According to r2SCAN meta-GGA, Y2RuPt3Ga4 in P-4m2 has an energy width ΔE of the hyperbolic window of 0.00 eV and an interband ε2 averaged over 800–2500 nm of 33.